Calculated properties

Q: What does PBEsol on r2SCAN+rVV10 geometries give for a free-standing (001) slab of polar orthorhombic (Pca21) HfO2 with 6 cation layers (polar axis c, 1×2 cell, with 1 × (OH⁻ added on the positive face and H⁺ added on the negative face) per 52 Å² cell) (remark: not checked against measurements; sensitive to the arrangement of H)?
A: The vacuum level at the polarization's positive face minus that at its negative face is 0.73 eV.

Task: estimate the HSE06 on r2SCAN+rVV10 geometries result for a free-standing (101) slab of polar orthorhombic (Pca21) Hf0.5Zr0.5O2 with 8 cation layers (polar axis c, Hf and Zr in alternate planes, in-plane lattice relaxed, with areas as cut, with 1 × (OH⁻ added on the positive face and H⁺ added on the negative face) per 37 Å² cell) (remark: not checked against measurements; sensitive to the arrangement of H).
Answer: vacuum level at the polarization's positive face minus that at its negative face 0.01 eV

Task: estimate the PBEsol on r2SCAN+rVV10 geometries result for a free-standing (011) slab of polar orthorhombic (Pca21) ZrO2 with 8 cation layers (polar axis c, with 2 H2O taken up on each face and 1 × (H⁺ taken off on the positive face and H⁺ added on the negative face) per 38 Å² cell) (remark: not checked against measurements; sensitive to the arrangement of H).
Answer: vacuum level at the polarization's positive face minus that at its negative face 1.02 eV